Calculated properties

With r²SCAN, we obtain for orthorhombic NbCoMo<sub>4</sub> (No. 35) ((001) biaxial strain, ε = +2.4%) a longest distance from Co to its first shell of neighbours of 2.877 Å and a strain normal to the (001) plane of -2.344 %. Calculations on monoclinic La<sub>2</sub>CoRh<sub>2</sub>Ni (No. 12) (+1.6% strain applied along the [010] axis) with r²SCAN yield a longest distance from Co to its first shell of neighbours of 2.638 Å and a mean transverse strain of -0.569 %. Calculations on monoclinic Ca<sub>3</sub>CoC<sub>4</sub> (No. 12) ((100) biaxial strain, ε = +0.5%) with r²SCAN yield a longest distance from Co to its first shell of neighbours of 1.801 Å and a strain normal to the (100) plane of -0.491 %. Calculations on orthorhombic RuCoAl (No. 63) with r²SCAN yield a longest distance from Co to its first shell of neighbours of 2.989 Å. Calculations on orthorhombic CoNiB<sub>2</sub> (No. 38) with r²SCAN yield a longest distance from Co to its first shell of neighbours of 2.136 Å. With HSE, we obtain for triclinic CoSnCl<sub>5</sub>F (No. 1) (at p = 0.5 GPa) a longest distance from Co to its first shell of neighbours of 2.496 Å and a change in volume of -1.644 %.